DFT results

Compound; Symmetry; Theory; Bulk-to-shear modulus ratio; Longitudinal sound velocity v_L [km/s]; Shear sound velocity [km/s]; Average acoustic velocity [km/s]; Characteristic Debye temperature Θ [K]; κ_min [W/m-K]
monoclinic MgTiV(PO₄)₃; Cc; r2SCAN+U; 2.30; 8.35; 4.38; 4.90; 637; 1.8